| Crystal | Functional | Remark | Result |
|---|---|---|---|
| a-Ge–S (32 at.% Ge and 68 at.% S) | r2SCAN+rVV10 | a learned potential made the glass | material density 2.584 g cm⁻³; Young's modulus of elasticity 13.1 GPa; CN_avg 2.64; mean nearest-neighbour bond distance 2.231 Å; formation energy relative to the pure elements -0.272 eV atom⁻¹ |
| TiO$_{2}$-doped SiO$_{2}$ glass (5 mol% TiO$_{2}$) | r2SCAN+rVV10 | a learned potential made the glass | material density 2.240 g cm⁻³; Young's modulus of elasticity 67.0 GPa; mean coordination of the cations 4.03; mean nearest-neighbour bond distance 1.632 Å; formation energy relative to the pure elements -2.99 eV atom⁻¹ |
| a-Ge–As–Te–Se (32 at.% Ge, 12 at.% As, 28 at.% Te and 28 at.% Se) | r2SCAN with HSE06's shift | a learned potential made the glass; this method failed a lab check: Tauc gap, between like materials | calculated Eg (Tauc) 0.973 eV |
| a-TaHfTiOx (Ta:Hf:Ti = 70:17:13) | r2SCAN with HSE06's shift | a learned potential made the glass | calculated Eg (Tauc) 4.46 eV; refractive index at a wavelength of 633 nm 2.110 |
| a-Ge–Sb–Se (30 at.% Ge, 37 at.% Sb and 33 at.% Se) | r2SCAN with HSE06's shift | a learned potential made the glass; this method failed a lab check: Tauc gap, between like materials | calculated Eg (Tauc) 0.347 eV |
| a-LaHfAlOx (La:Hf:Al = 46:31:23) | r²SCAN | a learned potential made the glass | low-frequency dielectric constant 19.1 |
| amorphous Ge68Si27La5 oxide | r2SCAN+rVV10 | a learned potential made the glass | material density 3.438 g cm⁻³; Young's modulus of elasticity 49.2 GPa; mean coordination of the cations 4.15; mean nearest-neighbour bond distance 1.776 Å; formation energy relative to the pure elements -2.14 eV atom⁻¹ |
| amorphous silicon aluminum calcium oxide (Al/(Si+Al+Ca) = 0.16, Ca/(Si+Al+Ca) = 0.08) | r²SCAN | a learned potential made the glass | low-frequency dielectric constant 5.11 |
| amorphous Fe73B20Ga7 | r²SCAN | a learned potential made the glass | material density 7.380 g cm⁻³; CN_avg 12.0; mean nearest-neighbour bond distance 2.477 Å; formation energy relative to the pure elements 0.00661 eV atom⁻¹ |
| amorphous Co69Fe16B15 | r²SCAN | a learned potential made the glass | material density 8.306 g cm⁻³; CN_avg 12.4; mean nearest-neighbour bond distance 2.452 Å; formation energy relative to the pure elements 0.0323 eV atom⁻¹ |
| amorphous Si60H40 at 1.896 g/cm³ | r²SCAN | a learned potential made the glass | low-frequency dielectric constant 9.65 |
| a-Hf-Al-Ba-O-N (cation ratio Hf:Al:Ba = 55:26:19, N/(N+O) = 0.26) | r2SCAN with HSE06's shift | a learned potential made the glass | calculated Eg (Tauc) 3.83 eV; refractive index at a wavelength of 633 nm 2.063 |